## a-GaZnO (Ga:Zn = 1:5), H atom (neighbours Zn at 1.68 Å (which has 3 O), Zn at 1.68 Å (3 O); nearest O at 2.83 and 2.91 Å) at an O vacancy holding one H (charge 0; as H on metal; the missing O was bonded to 4 Zn; nearest metals Zn at 2.0 Å, Zn at 2.0 Å, Zn at 2.1 Å, Zn at 2.3 Å and Zn at 3.5 Å)
DFT-r2SCAN results
remark: not checked against measurements; a learned potential made the glass; it may ionize in a larger cell; this form is never the stable one in HSE06
¹H isotropic hyperfine coupling constant: 68.6 MHz
principal value of A(¹H) with the smallest magnitude: 64.8 MHz
intermediate-magnitude principal value of the ¹H hyperfine tensor: 65.6 MHz
¹H hyperfine interaction along the principal axis of strongest coupling: 75.5 MHz

## reaction Ni(Me-amd)* → Ni* + Me-amd* on Ni/Si-terminated NiSi(010) (axes b < a < c), Me-amd: N,N'-dimethylacetamidinate
harmonic transition-state theory on RPBE//rev-vdW-DF2 results
remark: the barrier may be too low, as DFT didn't follow the whole path
decadic logarithm of the forward rate coefficient in s⁻¹ at 200 °C: 9.2
decadic logarithm of the forward rate coefficient in s⁻¹ at 300 °C: 9.9
decadic logarithm of the forward rate coefficient in s⁻¹ at 400 °C: 10.4
log₁₀(k_−1/s⁻¹), reverse step, per site with θ = 1 for each reacting adsorbate, T = 300 °C: 7.1

## bare hexagonal La2O3(0001), reaction La(acnac)* + Hacnac(g) → La(acnac)2* + H* (on O) (acnac = 4-iminopent-2-en-2-olate) at a top La atom (originally bonded to 6 O), 1.20 nm² cell
ωB97M-V//r2SCAN+rVV10 results
remark: not checked against measurements; crowded by its periodic images
reaction energy of the ligand uptake step: -1.90 eV

## slab of Ge(111) whose top-layer atoms are each capped with one H, etch step (*Ge)2GeF2 + F2(g) → (*Ge)GeF3 + *GeF (F2 breaking the Ge-Ge back bond; once the site has reacted with 1 HF), 1.25 nm² cell
r2SCAN+rVV10 results
remark: a ligand bridges two atoms, which the equation doesn't show; other bonds change too
ZPE correction to the reaction energy (separated reactants → product): 0.03 eV

## chemisorbed atomic O on an Ru(10-15) surface carrying 1.2 × 10¹⁴ cyclohexa-1,3-diene molecules per cm², 1.69 nm² cell, chd: 1,3-cyclohexadiene
RPBE//rev-vdW-DF2 results
remark: the same calculation in rev-vdW-DF2 missed its lab check on clean surfaces
formation energy with H₂O(g) and H₂(g) as reference states: -0.49 eV

## GaAs, As–Si complex (As_Ga–Si_Ga), charge +1, atom: As with 4 As at 2.53 to 2.73 Å, part of the defect
PBEsol ΔSCF on r2SCAN geometries results
remark: such values missed their lab check; one k-point can split like atoms by about 0.3 eV; less sure, as charge may have moved towards the hole
EB(As 3d) − EB(As 3d, perfect crystal): 0.92 eV

## bare tetragonal SrTiO3(001), TiO2-ended, ordered monolayer of the carboxylic acid C11H5F17O2 (R-COOH → RCOO* + H*, R = 1H,1H,2H,2H-perfluorodecyl, H* on a surface anion), 1.65 molecules per nm², 1 per cell
optB88-vdW on rev-vdW-DF2 geometries results
remark: not checked against measurements
reaction energy per molecule relative to the uncoated surface and gas-phase molecules (negative = favorable): -3.60 eV

## uncovered (-111) face of HfO₂ in the monoclinic phase, one impact of a neutral 25 eV Br atom, incident along the normal, aimed at a point 0.1 Å from the highest Hf atom, on a line that passes 1.69 Å from O at the top and 0.10 Å from Hf 0.9 Å below the top, slab at 0 K, depths below the host's highest atom, negative above it
r2SCAN molecular dynamics results
remark: one trajectory, not a mean
r(projectile–nearest atom) at t = 1.2 fs: 4.03 Å
r(projectile–nearest atom) at t = 9.2 fs: 3.47 Å
r(projectile–nearest atom) at t = 17.3 fs: 2.92 Å
r(projectile–nearest atom) at t = 25.3 fs: 2.43 Å
r(projectile–nearest atom) at t = 33.5 fs: 2.04 Å
r(projectile–nearest atom) at t = 42.8 fs: 1.66 Å

## Si3N4 on the polar faces of Al0.25Ga0.75N, N atom (bonded to 1 H at 1.02 Å, 1 Si at 1.71 Å and 1 Ga at 1.89 Å; 3.9 Å from the defect's centre; 1.2 Å into the amorphous Si3N4 from the interface at the metal face (0001) of Al0.25Ga0.75N) at interstitial H (charge -1; 0.9 Å into the amorphous Si3N4 from the interface at the metal face (0001) of Al0.25Ga0.75N) in a stack
PBEsol ΔSCF on HSE06 geometries results
remark: atoms' shifts narrowly missed their lab check; one small model of the interface; a bond of the stack has broken; includes this model's interface dipole
N 1s XPS peak shift towards higher binding energy from the mean peak position inside defect-free Al₀.₂₅Ga₀.₇₅N: -1.22 eV
N 1s initial-state shift with respect to the average binding energy in the interior of the Al₀.₂₅Ga₀.₇₅N without the defect: -1.87 eV
core-hole relaxation part of the N 1s chemical shift with respect to the mean line inside the defect-free Al₀.₂₅Ga₀.₇₅N: 0.65 eV

## a-InZnO (In:Zn = 2:1), O atom (neighbours In at 2.06 Å (which has 5 O), In at 2.12 Å (5 O), In at 2.20 Å (6 O); 2.85 Å from the defect) at interstitial H (charge -1; as H on metal; nearest metals In at 2.0 Å, In at 2.1 Å, In at 2.8 Å, In at 3.0 Å and Zn at 3.0 Å)
r2SCAN ΔSCF results
remark: not checked against measurements; a learned potential made the glass; usually not the lowest form at this charge; includes a lasting rearrangement of the glass; without the cell's charged background, about 0.2 eV higher per unit of positive charge
O 1s XPS binding energy shift vs. the mean over O atoms in the defect-free film: -0.43 eV

## corundum-type Ga₂O₃, Ga-site Ni, charge -1, 2 unpaired electrons, no free-carrier scattering, averaged over directions
HSE06 (partly with r2SCAN force constants) + T-matrix and Boltzmann transport results
remark: the same calculation in r2SCAN missed its lab check on dopants that give free carriers; the defect's scattering is probably a little low; leaves out scattering by the defect's spin or reorientation
defect density threshold for 10% suppression of κph at room temperature: 8.2e+20 cm^-3

## superlattice of alternating (111) layers of perovskite SrZrO₃ and BaZrO₃, 1 and 1 cation planes in turn, stress-free, space group Pmn21, pseudocubic axes a ≤ b ≤ c
DFT-PBEsol results
remark: not checked against measurements
length of lattice vector a: 4.123 Å
lattice constant b: 4.142 Å
unit-cell dimension c: 4.142 Å
volume per formula unit: 70.75 Å3
average M–X–M angle between connected octahedra: 161.7 degrees
max. cell-angle deviation from 90°: 0.1 degrees

## α-cristobalite SiO2(101) with 4.9 single silanols per nm², V atom (in C6H16O4V; bonded to 4 O, and to O of the surface) of the adsorbed product of the step O-VO(OiPr)2* + H2O → O-V(OH)2(OiPr)2* (earlier: VO(OiPr)3 binds at O-H and loses OiPr as iPrOH), coverage 0.61 per nm²
r2SCAN ΔSCF on r2SCAN+rVV10 geometries results
remark: its lab check passed, but had no case like this; its calibration, in a metal, may not carry over; the product may have lower forms; less sure, as electrons probably drifted into a level that the hole pulls down; less sure for a transition metal in a compound
binding energy Eb of the vanadium 2p3/2 level with respect to the vacuum level of the surface without adsorbates (calibrated to one measured line): 523.54 eV

## t-HfO₂:K (P42/nmc) with 6.25% K on the cation sublattice and 4.69% charge-compensating V_O on the O sublattice, stress-free, one quasi-random Hf30K2O61 cell
DFT-r2SCAN results
remark: not checked against measurements; the tetragonal cell is distorted, and is tetragonal only on average; the cell is held, and may deform if free
ε∞ (mean): 4.55

## amorphous Ga-Zn oxide (Ga:Zn = 5:1), O atom (bonded to 2 Ga and 1 Zn; 2.69 Å from the defect) at an O vacancy holding two H (charge 0; as two H on metals; the missing O was bonded to 2 Ga and 1 Zn; nearest metals Ga at 1.7 Å, Ga at 1.9 Å, Zn at 2.0 Å, Ga at 3.0 Å and Ga at 3.2 Å)
LAK on r2SCAN geometries results
remark: such values missed their lab check; a learned potential made the glass
oxygen-17 quadrupolar coupling C_Q: 4.96 MHz

## P absorbed interstitially just under the (100) surface of Mo, 1.3 P atoms/nm², most stable site 2.15 to 4.3 Å deep
BEEF-vdW on rescaled rev-vdW-DF2 geometries results
remark: the same calculation in rev-vdW-DF2 missed its lab check on pure metals
phosphorus absorption energy (gas reference: PH₃ minus 3/2 H₂, negative for exothermic uptake): 3.04 eV
energy relative to adsorbed P: 6.28 eV

## monoclinic (P21/c) Hf0.5Zr0.5O2 with Sn on 6.25% of the cation sites, clamped to the polar phase's (111) plane at +2% biaxial strain, in its own lowest orientation, one quasi-random Hf15Zr15Sn2O64 cell
DFT-r2SCAN results
remark: not checked against measurements
orientationally averaged static dielectric constant, clamped cell: 19.8
clamped out-of-plane static dielectric constant, long axis tilted ~55° and 2-fold axis ~55° from the film normal, the normal lying within the obtuse angle: 20.5
ε∞ (mean): 4.83
minimum principal static dielectric constant (clamped, constant strain): 16.6
intermediate principal static dielectric constant at constant strain: 20.9
largest principal static relative permittivity ε^S: 22.0

## WSe₂, W recoil, 2H polytype, bonded to 6 Se, 150-atom cell at 0 K, at r2SCAN+rVV10's lattice, kicked along [0.69 0.31 -1 -0.51], 31° from pointing at a bonded neighbour, on a line that passes 1.3 Å from the Se atom 2.2 Å ahead, one trajectory after a recoil of 27.1 eV
r2SCAN molecular dynamics results
PKA displacement at t = 9.44 fs: 0.49 Å
PKA displacement at t = 14.01 fs: 0.72 Å
PKA displacement at t = 19.03 fs: 0.93 Å
PKA displacement at t = 28.01 fs: 1.25 Å
PKA displacement at t = 43.05 fs: 1.68 Å
PKA displacement at t = 62.54 fs: 2.17 Å

## Si₂N₂O [Cmc2₁, #36], B–B complex (B_Si–B_Si), charge -1, spin 1/2, about C1 symmetry, nucleus: B with 1 O at 1.47 Å and 3 N at 1.55 to 1.69 Å, part of the defect, 1.69 Å from the atom with the most spin
r2SCAN on HSE06 geometries results
¹¹B quadrupolar coupling constant CQ: 0.80 MHz
N↑ − N↓ in the atom's Voronoi cell: -0.014 electrons

## c-BN, C–H complex (C_N–Hᵢ), charge 0, Cs symmetry, local vibrational mode: the highest of 2, mainly a stretch of C-H
RPBE at r2SCAN's lattice results
harmonic frequency ω: 3103 cm⁻¹

## the aqueous cleavage of the Si-N bond of Si(NHSiH3)2(NH2)-NHSiH3 (a cluster model of silicon nitride) by two HF, 3 further explicit waters, etchant at 1 mol/L, its parts already together, associative path
r2SCAN-D4/SMD//B3LYP-D4 results
remark: this method missed its lab check
relative Gibbs energy of the pre-reactive complex (25 °C, separated reactants as zero): -18.9 kJ/mol
first transition-state free energy with respect to infinitely separated reactants (silicon–fluorine bond formation and hydrogen transfer, 25 °C): 11.2 kJ/mol
ΔG of the first intermediate (adduct) vs. separated reactants at 25 °C: -47.0 kJ/mol
free energy of the second transition state (2 hydrogen transfers) with respect to the isolated reactants at 25 °C: -41.4 kJ/mol
Gibbs free energy of the second intermediate (adduct) relative to the separated reactants at 25 °C: -50.5 kJ/mol
G(TS3, Si-N breaking) − ΣG(isolated reactants) at 25 °C: -14.6 kJ/mol

## oxidation of the Si–C bond in Si(OH)₂F-CH₃ (a cluster model of a low-k organosilicate dielectric) by aqueous H₂SO₅, 3 further explicit waters, etchant at 1 mol/L, its parts already together, multistep oxidation
ωB97M-V/SMD//B3LYP-D4 results
remark: this method missed its lab check; probably too high, as this functional overestimates saddles with a long O-O bond
free-energy barrier height of TS2 vs. free reactants (C–O made, Si–C and O–O broken, H transferred), 25 °C: 147.0 kJ/mol

## initially clean m-ZrO₂(001) after O → 2 Cl exchange at 5.6 O/nm² (rearranged structure), 1.07 nm² cell
r2SCAN+rVV10 results
remark: a rebuilt layer, which a real surface needn't reach
vacuum level offset between the modified and unmodified surfaces (modified minus unmodified), referenced to the bulk-like region of the slab: 0.84 eV

## clean (100)-oriented TiN surface, surface N atom (bonded to 5 Ti, and to Zr of the adsorbate; 0.1 Å above the adsorbate-free surface's top heavy atom) beside the adsorbed product of the step ZrCp(NMe2)3 → Zr(C5H5)(NMe2)2* + NMe2*, coverage 0.86 per nm²
RPBE ΔSCF on r2SCAN+rVV10 geometries results
remark: its lab check passed, but had no case like this; the program warned about the relaxation's electronic state; the product may have lower forms
N 1s core-level binding energy (CLBE, Fermi-level reference, aligned to one measured peak): 397.51 eV
N 1s chemical shift referenced to the substrate's own N 1s line: 0.29 eV

## stibnite Sb₂S₃ [Pnma, #62], Ni interstitial
DFT-HSE06 results
remark: a lower state may be missing; less sure for a partly filled d or f shell; this method missed its lab check
(+/2-) transition level above the valence band: 1.36 eV
(+/2-) transition level below the conduction band: 0.48 eV

## α-Al₂O₃ [R-3c, #167], Ge–vacancy complex (Ge_Al–V_O), net spin 1 μB at charge -2 and 0 μB at charge -3
DFT-r2SCAN results
remark: the same atoms are lower as another defect; a lower electronic state was found; such energies were too low in their lab check
vertical optical ionization energy, electron to the conduction band, initial charge state -3: 2.12 eV
vertical transition energy for radiative hole capture, initial charge state -3: 5.03 eV

## ferroelectric orthorhombic ZrO₂ (space group Pca21) with 3.12% of the anion sites occupied by N and 3.12% by F, stress-free, Zr32O60N2F2 cell, uniform polarization reversal through the tetragonal structure
HSE06 on r2SCAN+rVV10 geometries results
remark: not checked against measurements
polarisation switching barrier: 46.1 meV per formula unit

## VSi₂ [P6₂22, #180], He bound to the V vacancy
r2SCAN+rVV10 on rescaled r2SCAN geometries results
remark: not checked against measurements
log10 of the vacancy concentration per host atom required to trap 50% of the He at 100 °C: -51.4
log10 of the vacancy concentration per host atom required to trap 50% of the He at 400 °C: -28.4
log10 of the vacancy concentration per host atom required to trap 50% of the He at 800 °C: -17.7

## amorphous In-Ga-Zn oxide (In:Ga:Zn = 2:1:1), hydroxyl's O at an O vacancy holding two H (charge +2)
HSE06 ΔSCF on r2SCAN geometries results
remark: a learned potential made the glass; without the cell's charged background, about 0.2 eV higher per unit of positive charge; some sites include a lasting rearrangement of the glass
average O 1s binding energy shift of 8 sites with respect to the O average in the defect-free film: 1.70 eV
XPS binding-energy shift of O 1s from the oxygen average in the defect-free film (lowest value among 8 sites): 1.20 eV
ΔBE(O 1s) relative to the O mean in the defect-free film (max of 8 sites): 2.13 eV

## a-InGaZnO₄ obtained at a quenching rate of 3 K ps⁻¹, Ga atom (bonded to 4 O; 2.44 Å from the defect) at interstitial H (charge -1; as a hydroxyl; nearest metals Ga at 2.4 Å, Ga at 2.4 Å, Zn at 2.6 Å, Ga at 3.2 Å and Ga at 3.3 Å)
DFT-r2SCAN results
remark: such values missed their lab check; a learned potential made the glass; it may ionize in a larger cell; metals trap two of the electrons, and in HSE06 such forms are almost never as stable as charge +1
⁷¹Ga C_Q: 19.5 MHz
EFG asymmetry parameter η: 0.62

## bixbyite Y₂O₃, Si–vacancy complex (Si_Y–V_O), charge +2, spin 1/2, on the Y site with 6 O at a mean 2.28 Å, about C1 symmetry, nucleus: O with 4 Y at 2.19 to 2.34 Å, 2.19 Å from the atom with the most spin
PBEsol on HSE06 geometries results
isotropic ¹⁷O HFCC: -18.8 MHz
electron–nuclear dipolar coupling constant T for ¹⁷O (A∥ = A_iso + 2T): -4.29 MHz
N↑ − N↓ in the atom's Voronoi cell: 0.070 electrons

## O vacancy complexed with added nitrogen near the interface of a Si₄O₅N₂ film with its Si(001) substrate, 0.3 Å into the amorphous Si4O5N2 from interface 1
HISS results
remark: one site in one model; not checked against measurements
passivation reaction energy referenced to molecular N₂ (EF at Si mid-gap, negative = exothermic): -0.52 eV
E(products) − E(reactants) for passivation by NH₃ yielding 3/2 H₂, with εF at silicon midgap: 0.71 eV